Calculated properties

- reaction TiF4* → TiF3* + F* on Al-terminated γ-TiAl(110) precovered with 3.7 CH3CH(CH2)CH3 per nm², surface cell area 1.37 nm²: rev-vdW-DF2 (remark: the surface itself rearranges; may include a further rebuilding of the surface) length of the breaking Ti-F bond in the transition state 3.27 angstrom, imaginary frequency of the transition state (magnitude, rigid slab) 26 cm⁻¹, net charge on the adsorbate at the saddle point (Bader partitioning) -2.30 e, zero-point energy contribution to the forward activation barrier -0.03 eV